[DD-PBE0 on HSE06 geometries] 4H-SiC (space group P6₃mc), Be_Si-Ga_Si complex, 4H polytype, charge 0, spin 1/2, on the hexagonal site of Si and the hexagonal site of Si, about C1 symmetry, nucleus: Si with 4 C at 1.85 to 1.91 Å, 1.87 Å from the atom with the most spin (remark: not fully relaxed; probably depends on the cell's size): local spin population from Voronoi analysis = 0.004 electrons
[optB86b-vdW on r2SCAN geometries] ScAl (space group Pm3̄m), Ge diffusion via vacancies, substitutional on the Al site, paired with V_Al (remark: not checked against measurements): vacancy–solute binding energy, positive for attraction = 0.28 eV
[transition-state theory on r2SCAN+rVV10] amorphous Ta2O5 with 4.7 OH per nm², reaction O-H* + O-AlMeCl* → (O)2AlCl* + CH4 (later ligand exchange; following O-H* + AlMe2Cl → O-AlMeCl* + CH4; the grafted Al is bonded to one O and two OH of the surface), 1.27 nm² cell (remark: this method missed its lab check on barriers; one patch of a glass that a learned potential made): log10 of the rate coefficient for crossing the barrier, in s⁻¹, at 100 °C = 3.3, log10 of the rate coefficient for crossing the barrier, in s⁻¹, at 200 °C = 5.1, log10 of the rate coefficient for crossing the barrier, in s⁻¹, at 300 °C = 6.3, log10 of the rate coefficient for crossing the barrier, in s⁻¹, at 400 °C = 7.1
[RPBE] Re adatom on Fe(100) (remark: the same calculation in r2SCAN+rVV10 missed its lab check on metal adatoms): adatom adsorption energy, E_ads = E(slab+atom) − E(slab) − E(atom) = -4.724 eV
[r²SCAN] In-Ga-Zn oxide (amorphous, 2:3:1 metal atomic ratio), O atom (bonded to 1 In, 1 Ga and 1 Zn; 2.84 Å from the defect) at an O vacancy holding two H (charge +2; as one H on metal and a hydroxyl; the missing O was bonded to 1 In and 2 Ga; nearest metals Ga at 1.9 Å, In at 2.1 Å, Ga at 2.5 Å, In at 3.1 Å and Ga at 3.5 Å) (remark: such values missed their lab check; a learned potential made the glass): ¹⁷O C_Q = 5.27 MHz, electric field gradient asymmetry parameter = 0.23
[G₀W₀@r2SCAN + r2SCAN relaxation energies] zircon-type ZrSiO₄, point defect Bᵢ (remark: a lower state may be missing; a charge may not be stable; the host's gap may be too narrow; not converged with the cell's size; not checked against measurements): E(1−/2−) - E_VBM = 6.20 eV, E(2−/3−) - E_VBM = 5.93 eV
[r2SCAN+rVV10//rev-vdW-DF2] cyclo[CH(SiCl₂)CHCHCHCH]* dissociation to cyclo[CH(SiCl)CHCHCHCH]* + Cl* over the Sc/Si-terminated (010) surface of ScSi (indexed with c < a < b) (remark: not checked against measurements): surface reaction energy ΔE, each adsorbate in its own cell = -0.28 eV
[HSE06] A-type La₂O₃, point defect C_O, total magnetic moment 2 μB for q = 0 and 1 μB for q = -1 (remark: the carrier changes its orbital on the way; such barriers missed their lab check, and real ones can be far lower): classical electron trapping barrier from configuration-coordinate potential energy curves, defect charge 0 before capture = 0.74 eV, Marcus barrier for electron capture in charge state 0 = 0.74 eV
[rev-vdW-DF2] F/Ru(101̄1) penetration TS, F areal density 1.5 nm⁻², path endpoints: lowest-energy subsurface sites ≤ 2.15 Å and 2.15–4.3 Å deep (remark: the saddle leads to a state with a displaced host atom): largest shift in a host atom's position = 0.92 Å, host-lattice strain energy = 4.03 eV
[ωB97M-V/SMD//B3LYP-D4] aqueous cleavage of the Si-Si bond of Si(NH2)3-SiH3 (a cluster model of silicon-rich nitride) by F⁻, associative pathway, 3 additional explicit waters, etchant concentration 1 mol/L (remark: this method missed its lab check; the change with temperature is unreliable): Gibbs free energy barrier at 80 °C (largest rise from the reactants or any preceding minimum) = 71.4 kJ/mol, lg(k/s⁻¹) per bond from Eyring theory at 80 °C and c(etchant) = 1 mol/L = 2.3
[HISS] V_O–H complex near the interface of Al₂O₃ with In-terminated InAs(001), 0.4 Å into the amorphous Al2O3 from interface 1, the upper cation-terminated (001) face of InAs against Al2O3 (remark: one site in one model; one charge is only metastable; includes a wider rearrangement of the stack; the same calculation in HSE06 missed its lab check): defect transition level (+1/0) above EV of InAs = 1.38 eV, defect transition level (+1/-1) above EV of InAs = 1.33 eV
[r2SCAN with a full core hole] amorphous GaZnO_x (Ga/Zn = 2/1), O atom (neighbours Ga at 1.83 Å (which has 4 O), Ga at 1.86 Å (4 O), Zn at 1.89 Å (4 O)), quenched structure 5, no defects, broadening of 1 eV, energy axis shifted so the ZnO peak matches experiment (remark: such values missed their lab check; a learned potential made the glass): leading-edge position of the O K-edge XAS at σ_abs = 0.25 Mb = 533.03 eV, center of gravity of the O K-edge absorption from 528 to 548 eV = 538.73 eV, position of the 1st of 3 absorption peaks at the O K edge = 534.9 eV, O K-edge photoabsorption peak location (no. 2 of 3) = 537.2 eV, E_peak (O K-edge absorption, peak 3 of 3) = 543.8 eV
[optB88-vdW//rev-vdW-DF2] Al(CH₃)-covered Rh(100), periodic surface cell of 1.16 square nanometres (remark: not checked against measurements): average formation energy per adsorbed species at 0.9 per square nanometre, referred to solid aluminum and the gases CH₄ and H₂ = -1.85 eV, average formation energy per adsorbed species at 6.9 per square nanometre, referred to solid aluminum and the gases CH₄ and H₂ = -2.05 eV, average formation energy per adsorbed species at 8.6 per square nanometre, referred to solid aluminum and the gases CH₄ and H₂ = -1.86 eV, average formation energy per adsorbed species at 10.3 per square nanometre, referred to solid aluminum and the gases CH₄ and H₂ = -1.57 eV
[r2SCAN+rVV10] ScF3(100) at its sixfold site, reaction Sc* + F* + HI(g) → ScI* + HF(g) at a top Sc atom (originally bonded to 6 F), 1.62 nm² cell (remark: not checked against measurements): ligand uptake energy (negative = exothermic) = -0.01 eV
[r2SCAN+rVV10] (2×1) reconstruction of clean Si(001), gain peak (mostly the scissor of BH2 bonded to Si) in the infrared difference spectrum (after less before, reacting groups only, field normal to the surface, 20 cm-1 line width) of the step BH3(g) → BH2* + H* (at the two atoms of one dimer (bare Si and bare Si)), slab model with a cell area of 2.4 nm² (remark: not checked against measurements; the product may have lower forms): IR intensity increase ΔI per cell, as one line of the same peak height = 13 km/mol
[r²SCAN] amorphous GaZnO_x (Ga/Zn = 1/5), O atom (bonded to 4 Zn; 3.44 Å from the defect) at interstitial H (charge -1; as H on metal; nearest metals Zn at 1.7 Å, Zn at 1.8 Å, Zn at 2.9 Å, Zn at 3.0 Å and Ga at 3.1 Å) (remark: such values missed their lab check; a learned potential made the glass; usually not the lowest form at this charge): ¹⁷O C_Q = 2.58 MHz, electric field gradient asymmetry parameter = 0.27